First-principles data

According to r²SCAN+U+rVV10, ordered VI1.5Br1.5 (space group Pm) has a net magnetization of 0.0 μB/atom.

At the r²SCAN level, Sc2CoZn (space group Fm-3m) shows a net magnetization of 0.1 μB/atom.

According to r²SCAN, La6FeAl2 (space group P-62m) has a net magnetization of 0.0 μB/atom.

At the r²SCAN+U+rVV10 level, CsCo2PdCl8 (space group R-3) shows a net magnetization of 0.4 μB/atom.

At the r²SCAN level, NiCoSe6 (space group P-1) shows a net magnetization of 0.0 μB/atom.

At the r²SCAN+rVV10 level, K2NiCrSe4 (space group Fddd) shows a net magnetization of 0.0 μB/atom.

At the r²SCAN level, CoGaV3Se8 (space group R3m) shows a net magnetization of 0.0 μB/atom.

According to r²SCAN, NbCrIr2 (space group P4/mmm) has a net magnetization of 0.0 μB/atom.

At the r²SCAN level, Li3ScU2Se6 (space group C2/m) shows a net magnetization of 0.5 μB/atom.

At the r²SCAN+U level, CaAcMo2O8 (space group I-4) shows a net magnetization of 0.1 μB/atom.

At the r²SCAN level, Sc6SnS3 (space group P2_1/m) shows a net magnetization of 0.0 μB/atom.

At the r²SCAN level, ZrNiCuAl (space group P6_3mc) shows a net magnetization of 0.0 μB/atom.